Q: What does optB88-vdW//rev-vdW-DF2 give for SiH₂I₂/C54-TiSi₂(111) (Si termination, CH₃CH(CH₃)O precoverage 4.4 nm⁻²) (1.36 nm² of surface per periodic cell) (remark: the same calculation in rev-vdW-DF2 missed its lab check on clean surfaces; the surface itself rearranges; the layer rearranges into a lower form than its reference; an adsorbed state may be short-lived; the search may have missed a lower arrangement of the layer)?
A: The surface binding energy of the adsorbate, Eb (negative if bound) is -0.49 eV.

Q: What does r2SCAN on HSE06 geometries give for Ti on Hf's site next to a vacancy of O in HfO2 (space group Pca21) (charge -1, spin 1/2, on the O site with 4 Hf at a mean 2.18 Å, about C1 symmetry, nucleus: O with 2 Hf at 2.00 to 2.07 Å and 1 Ti at 2.13 Å, 2.13 Å from the atom with the most spin) (remark: the electron may be partly the host's own)?
A: The e²qQ/h for ¹⁷O is 1.72 MHz and the Voronoi spin population of the atom is 0.028 electrons.

Q: What does PBEsol on HSE06 geometries give for Y on Zr's site in monoclinic ZrO2 (space group P21/c) (charge 0, spin 1/2, about C1 symmetry, nucleus: O with 3 Zr at 2.05 to 2.17 Å, 2.77 Å from the atom with the most spin) (remark: a lower, rearranged state exists)?
A: The ¹⁷O Fermi contact term is -6.05 MHz, the ¹⁷O anisotropic hfi parameter (A∥ − a)/2 is -13.1 MHz, the e²qQ/h for ¹⁷O is -1.45 MHz and the Voronoi spin population of the atom is 0.085 electrons.

Task: estimate the RPBE result for SrF₂ (space group #225) (fluorite phase, (111)[11-2] shear deformation with the remaining strain components free to relax) (remark: not checked against measurements; in r2SCAN an instability sets in before the peak).
Answer: engineering shear strain at peak shear stress 23.2 %

Q: What does r2SCAN+rVV10 give for the etch step (*Ge)3GeBr + Br(g) → (*Ge)2GeBr2 + *Ge• (Br• breaking the Ge-Ge back bond) on Ge(111) with one H bonded to every outermost Ge atom (simulation cell with a 1.25 nm² cross-section parallel to the surface) (remark: its electronic state is in doubt; the saddle covers only part of the step; the saddle may be that of another motion)?
A: The Ge-Br separation at the saddle point (bond formed in the reaction) is 2.94 Å, the Ge-Ge distance at the transition state, a bond that the reaction breaks is 2.49 Å and the lower bound on the imaginary frequency of the transition state is 46 cm^-1.

Task: estimate the DD-r2SCAN result for a substitutional palladium impurity at the indium site (Pd_In) in zincblende InP (space group #216) (overall spin moment 3 μB when the defect charge is 0, 2 μB when it is -1) (remark: the spin is unsure).
Answer: ΔQ in the one-dimensional configuration coordinate diagram (0/-1) 2.68 amu^½ Å and max. atomic displacement, 0/-1 0.11 Å

Q: What does DD-PBE0 on HSE06 geometries give for a substitutional ruthenium impurity at the gallium site (Ru_Ga) in wurtzite GaN (charge +2, spin 1/2, about Cs symmetry, nucleus: N with 1 Ru at 1.93 Å and 3 Ga at 2.02 to 2.03 Å, 1.93 Å from the atom with the most spin)?
A: The a_iso(¹⁴N) is 0.51 MHz, the dipolar hyperfine coupling T of ¹⁴N (A∥ = A_iso + 2T) is 4.15 MHz, the ¹⁴N quadrupole coupling constant e²qQ/h is 1.63 MHz and the Voronoi spin population of the atom is 0.060 electrons.

Task: estimate the TASK result for an O vacancy near the interface of amorphous La2O3 on amorphous SiO2 (3.1 Å into the amorphous La2O3 from interface 1, at a site bonded to 4 La) (remark: one site in one model; the same calculation in HSE06 missed its lab check).
Answer: Fermi level above the amorphous La₂O₃ VBM at which charge states +1 and 0 have equal formation energy 3.80 eV

Q: What does r2SCAN+rVV10 give for the band of the skeletal bend at N bonded to two C and Si (the highest in wavenumber of 3 such; one mode per cell) at the reacting site before the step O-SiH2(NEt2)* + H2O → O-SiH2(OH)* + HNEt2 (earlier: SiH2(NEt2)2 binds at O-H and loses NEt2 as HNEt2) on amorphous InGaZnO₄ surface model (OH coverage = 6.9 nm⁻²) (cell covering 1.2 square nanometres) (remark: one small patch, and a learned potential made the glass)?
A: The contribution of the assigned motion to the band is 65 %.

Q: What does r2SCAN ΔSCF give for a Ga atom (neighbours O at 1.79, 1.88, 1.89 and 2.00 Å; nearest metal Ga at 3.01 Å) in amorphous In-Ga mixed oxide with a molar In-to-Ga ratio of 1:5 (defect-free quenched configuration #4) (remark: not checked against measurements; a learned potential made the glass)?
A: The EB(Ga 2p) − ⟨EB(Ga 2p, defect-free film)⟩ is 0.02 eV.

Task: estimate the r2SCAN on HSE06 geometries result for a substitutional platinum impurity at the aluminum site (Pt_Al) in α-Al₂O₃ (space group #167) (charge +2, spin 1/2, about C1 symmetry, nucleus: O with 3 Al at 1.89 to 2.18 Å and 1 Pt at 1.90 Å, 1.9 Å from the atom with the most spin) (remark: in a test radical the isotropic part was over 25% off the all-electron value).
Answer: ¹⁷O Fermi contact term -36.9 MHz and ¹⁷O anisotropic hfi parameter (A∥ − a)/2 -45.1 MHz

Q: What does G0W0@ωB97X-D3(BJ)//ωB97X-D3(BJ) give for gaseous pyridine?
A: The EB of occupied level 1 (numbered from the HOMO, degenerate levels grouped) is 9.7 eV, the EB of occupied level 2 (numbered from the HOMO, degenerate levels grouped) is 9.9 eV, the EB of occupied level 3 (numbered from the HOMO, degenerate levels grouped) is 10.5 eV, the EB of occupied level 4 (numbered from the HOMO, degenerate levels grouped) is 13.1 eV, the EB of occupied level 5 (numbered from the HOMO, degenerate levels grouped) is 13.7 eV and the EB of occupied level 6 (numbered from the HOMO, degenerate levels grouped) is 14.2 eV.